Computed values

zirconium (Zr) (Fm$\bar{3}$m, cubic), (001)-oriented surface, film thickness 4.5 Å; DFT (r2SCAN); density of states within about 0.2 eV of the Fermi level: 1.347 states/eV per atom
PtSrSb (P$\bar{6}$m2, hexagonal), (0001) biaxial strain ε$_∥$ = +0.75%, ordered-cell indexing; DFT (r2SCAN); density of states within about 0.4 eV of the Fermi level: 0.442 states/eV per atom
ordered Hf$_{0.5}$Ti$_{0.5}$O$_2$ (P4/nbm, tetragonal); PET-OMAD-S (machine-learned potential); volume: 10.2 Å³ per atom
PtSnSSe$_3$ (Pm, monoclinic), sheet, thickness 1 layer; DFT (PBEsol); hole mass (harmonic mean over directions): 0.406 m_e
NiB (Cmcm), (001) surface, 5.9 Å film; DFT (PBEsol); mean distance to the nearest neighbour: 1.922 Å; distance between the film's outermost nuclei: 4.362 Å; shortest distance between two atoms: 1.787 Å
Zn5S3Se2 (I-4m2), Ga substituting for Zn (next to 4 S), 1 in 25; PBEsol+D3(BJ) (remark: doubtful: the moment doesn't fit the electron count, so bands are partly filled on this k-mesh); net spin moment of the cell: 0.750 μB; largest spin moment on one atom: 0.210 μB
antiperovskite Ca$_3$NSb, Sn substituting for Sb (SnSb), 1/7 substitution; DFT (PBE); substitution energy: 1.48 eV
SnTiCd$_2$O$_6$ (R3, rhombohedral); DFT (PBEsol); formation energy: -1.92 eV per atom
SnGeSe4 (P2/m); PBE+D3(BJ); formation energy: -0.24 eV per atom
Ti2N2S (Cmc21); AM05; formation energy: -1.39 eV per atom
tungsten diarsenide (WAs$_2$) (C2/m, monoclinic), (100)-oriented surface, film thickness 12.0 Å; PET-OMat-S (machine-learned potential); surface energy: 1.09 J/m²
Pb3SSeTe (P3m1), (11-20) surface, 10.9 Å film; HSE06@PBE; ionization potential: 4.83 eV